When TaW3Se6Te2 (Pmm2) is calculated with r2SCAN (remark: doubtful: it includes the strain energy of another functional's geometry), the formation energy is -0.5 eV per atom. We ran PBEsol on HfMn2O3 (P-62c) and found that its formation energy is -1.8 eV per atom. When CaYSn2 (P4/mmm) is calculated with HSE06, the formation energy is -0.7 eV per atom. When Mg6Ir2Ag (P-3m1) is calculated with r2SCAN, the formation energy is -0.3 eV per atom.